First-principles data

- KHS (space group P21/m): PBEsol+D3 (remark: doubtful: it relaxed to a cell whose proportions differ from the given one's by over 8%) cell volume per atom 21.3 Å³ per atom
- ordered VTe1.75Se0.25 (space group P3m1): r2SCAN+D3(BJ) (remark: doubtful: the cells may differ in a second way, such as a distortion that only some of them made, so their differences needn't come from the stated change) density of states within about 0.4 eV of the Fermi energy 0.569 states/eV per atom, highest phonon frequency at q = 0 for the cell used in the calculation 304.4 cm-1